amorphous phase of In-Ga-Zn-O with 2:3:1 cation stoichiometry, O atom (neighbours Zn at 1.96 Å (which has 4 O), In at 2.06 Å (5 O), In at 2.10 Å (5 O); 2.63 Å from the defect) at an O vacancy (charge 0; the missing O was bonded to 2 Ga and 1 Zn; nearest metals Ga at 1.5 Å, Zn at 1.8 Å, In at 2.5 Å, Ga at 3.0 Å and Zn at 3.2 Å) by r2SCAN with half a core hole (remark: such values missed their lab check; a learned potential made the glass) => shift of the onset of the O K-edge absorption (relative to the same atom without the defect) -0.85 eV, shift of the centroid of the O K-edge absorption (relative to the same atom without the defect) -0.30 eV
a-InGaZnO4 cooled at a rate of 270 × 10¹² K/s, O atom (neighbours Ga at 2.01 Å (which has 5 O), In at 2.11 Å (5 O), In at 2.17 Å (6 O); 2.05 Å from the defect) at an O vacancy (charge +2; the missing O was bonded to 3 In and 1 Ga; nearest metals In at 2.0 Å, In at 2.2 Å, Ga at 2.8 Å, In at 2.8 Å and In at 3.5 Å) by r2SCAN with a full core hole (remark: such values missed their lab check; a learned potential made the glass; the structure isn't a minimum in HSE06; includes a lasting rearrangement of the glass) => shift of the onset of the O K-edge absorption (relative to the same atom without the defect) -0.69 eV, shift of the centroid of the O K-edge absorption (relative to the same atom without the defect) -0.16 eV
amorphous In-Ga-O with In:Ga = 1:2, O atom (neighbours Ga at 1.83 Å (which has 4 O), Ga at 1.86 Å (4 O), Ga at 1.94 Å (3 O); 3.0 Å from the defect) at an O vacancy (charge 0; the missing O was bonded to 1 In and 2 Ga; nearest metals Ga at 1.6 Å, Ga at 1.7 Å, In at 2.2 Å, In at 3.3 Å and Ga at 3.5 Å) by r2SCAN with a full core hole (remark: such values missed their lab check; a learned potential made the glass) => shift of the onset of the O K-edge absorption (relative to the same atom without the defect) -0.51 eV, shift of the centroid of the O K-edge absorption (relative to the same atom without the defect) -0.04 eV
amorphous Ga-Zn-O with Ga:Zn = 1:5, O atom (neighbours Ga at 1.88 Å (which has 4 O), Zn at 1.97 Å (4 O), Zn at 2.01 Å (3 O), Zn at 2.03 Å (4 O); 3.19 Å from the defect) at an O vacancy (charge +2; the missing O was bonded to 2 Ga and 1 Zn; nearest metals Zn at 2.3 Å, Ga at 2.9 Å, Ga at 2.9 Å, Zn at 3.0 Å and Zn at 3.2 Å) by LAK with a full core hole on r2SCAN geometries (remark: such values missed their lab check; a learned potential made the glass; includes a lasting rearrangement of the glass) => shift of the onset of the O K-edge absorption (relative to the same atom without the defect) 0.30 eV, shift of the centroid of the O K-edge absorption (relative to the same atom without the defect) 0.32 eV